DFT results

isolated neutral C–Hf atom pair, lowest electronic state found, relative to the separate atoms by scalar-relativistic CCSD(T) (remark: not checked against measurements; lacks spin-orbit coupling, which matters here; less sure, as one determinant describes the pair poorly) -> interaction energy ΔE_int at 1.1 Å 21.91 eV